hydroxylated m-HfO$_{2}$(-111) slab with 2.3 singly coordinated and 2.3 bridge-bonded OH groups per nm² of surface, O atom (in C2H6HfO2; bonded to C and Hf) of the adsorbed product of the step O-H* + O-Hf(OMe)3* → (O)2Hf(OMe)2* + MeOH (earlier: Hf(OMe)4 monomer binds at O-H and loses OMe as MeOH), adsorbed at a surface density of 0.76 × 10¹⁴ per cm² by r2SCAN+rVV10 (remark: the product may have lower forms) -> r(O-C) 1.40 Å, r(O-Hf) 1.91 Å, height z (z = 0 at the top heavy atom of the adsorbate-free surface) 2.3 Å
am-SiO$_{2}$ with a surface OH concentration of 4.1 per nm², O atom (in a molecule with no bond to the surface; bonded to C; accepting 2 H bonds from O) of intact adsorbed tBuCOOH, adsorbed at a surface density of 0.69 × 10¹⁴ per cm² by r2SCAN+rVV10 (remark: one small patch, and a learned potential made the glass; the surface is metastable, as it has a lower form) -> r(O-C) 1.23 Å, minimum H···A hydrogen-bond distance with this atom as acceptor A and O as donor 1.74 Å, height z (z = 0 at the top heavy atom of the adsorbate-free surface) -0.1 Å
Si(100)-p(2×2) (clean, buckled dimers), O atom (bonded to C; one of 4 alike) of intact adsorbed Cr(CO)6, adsorbed at a surface density of 0.85 × 10¹⁴ per cm² by r2SCAN+rVV10 -> r(O-C) 1.14 Å, height z (z = 0 at the top heavy atom of the adsorbate-free surface) 4.1 Å